Simulation summary

HSE06 hybrid DFT gives Y₄Ag₄Se₃STe₄ (#6) (strained +3.6% in shear between [001] and [010]) a computed band gap of 2.2 eV.
HSE06 hybrid DFT gives TiSiC₂ (#26) a computed band gap of 1.4 eV.